Simulation summary

Crystal; Symmetry; System; Method; Remark; Result
Al3Ni2; #164; bound He–vacancy pair, with the vacancy on the Ni site,, He adjacent to 8 Al and 5 Ni, E_f(vacancy) included, reference states: He gas for the solute, pure Ni for the removed atom; RPBE on rescaled r2SCAN geometries; "not checked against measurements; a site further from the vacancy may bind it more"; "solution energy E_sol excluding zero-point energy 3.63 eV; solution energy including r2SCAN zero-point energy 3.72 eV"
luzonite Ga0.75Al0.25As; -; phosphorus on the gallium site (P_Ga), ordered alloy, elemental reference states for all atomic chemical potentials; HSE; not checked against measurements; "defect formation energy with EF halfway between the VBM and CBM 2.76 eV; equilibrium charge state for a mid-gap Fermi level 1 e; formation energy (charge +2, Fermi level at VBM) 1.18 eV; formation energy (charge +1, Fermi level at VBM) 1.93 eV; formation energy (charge 0, Fermi level at VBM) 3.00 eV; formation energy (charge -1, Fermi level at VBM) 4.57 eV"
reaction Ni(Me-amd)2(g) + 3 chd(g) → Ni(s) + 3 C6H6(g) + 2 C2H4(g) + 4 HCN(g) + 6 H2(g); -; Me-amd: N,N'-dimethylacetamidinate, chd: 1,3-cyclohexadiene; rev-vdW-DF2; this method missed its lab check, putting depositions too far uphill; "ΔE_rxn (electronic) 6.55 eV; ΔrG at 200 °C, pi = 1 bar for every gas -2.24 eV; ΔrG at 300 °C, pi = 1 bar for every gas -3.72 eV; ΔrG at 400 °C, pi = 1 bar for every gas -5.21 eV"
polar orthorhombic (Pca21) HfO2 with Al on 6.25% of the cation sites, Gd on 6.25% of the cation sites and compensating vacancies on 3.12% of the O sites; -; stress-free, one quasi-random Hf28Al2Gd2O62 cell; r2SCAN+rVV10; the polar phase is strongly distorted; "volume per cation 33.22 Å3; average anion off-centring along the polar direction, relative to the fluorite sites 0.148 angstrom"
the aqueous oxidation of the Ge-H bond of GeH(SiH3)2-H (a cluster model of SiGe) by H2O2 with NH3; -; 3 further explicit waters, etchant at 1 mol/L, its parts already together, one-step oxidation; ωB97M-V/SMD//B3LYP-D4; "this method missed its lab check; probably too high, as this functional overestimates saddles with a long O-O bond"; GTS − G_reactants (separated reactants) for forming Ge-O and H-O, breaking Ge-H and O-O and transferring H, at 25 °C 153.9 kJ mol⁻¹
initially bare tetragonal SrTiO3(001), TiO2-ended, after replacing 2.5 O per nm² by 2 Cl each; -; reaction O(surface) + 2 HCl(g) → 2 Cl(surface) + H2O(g), 1.21 nm² cell; HSE06//r2SCAN+rVV10; not checked against measurements; "mean energy of reaction for building up this coverage from zero -1.70 eV; average ΔE of reaction over the coverage range from 0.8 per nm² to the present coverage -1.58 eV"
hexagonal La2O3; P-3m1; Hf on La's site next to Hf on La's site, in its lowest form at each charge; DD-r2SCAN; "depends on the cell's size; not checked against measurements"; "lowest of the three principal elastic dipole components, charge +2, Fermi level pinned to the VBM (positive = lattice dilation) -16.4 eV; elastic dipole tensor, middle principal component, q = +2, EF at VBM, positive if the defect expands the lattice -14.3 eV; largest principal value of the elastic dipole tensor in charge state +2 with the Fermi level at the VBM (positive for lattice expansion) 1.4 eV"
surface step CHCC* → CH* + C2* on Al-terminated ZrAl3(110) with the D0₂₃ structure; -; -; harmonic transition-state theory on RPBE//rev-vdW-DF2; -; "log10(kf/s⁻¹) at 200 °C -4.6; log10(kf/s⁻¹) at 300 °C -1.6; log10(kf/s⁻¹) at 400 °C 0.6; log10 of the reverse reaction rate per site in s⁻¹ at unit coverages and 300 °C 2.8"